DFT results

Compound	Case	Functional	Remark	QCC C_Q for In-115 [MHz]
amorphous indium gallium zinc oxide with an atomic ratio of In:Ga:Zn = 3:1:2	In atom (bonded to 5 O at 2.06 to 2.37 Å), undefected host, quenched structure no. 5	r2SCAN with semicore states	such values missed their lab check, which had only other elements; a learned potential made the glass	-187